amorphous In-Zn oxide (In:Zn = 1:5), In atom (bonded to 5 O at 2.09 to 2.21 Å), defect-free, quenched sample 4 by r²SCAN with semicore states (remark: such values missed their lab check, which had only other elements; a learned potential made the glass) => quadrupole coupling C_Q of ¹¹⁵In -176 MHz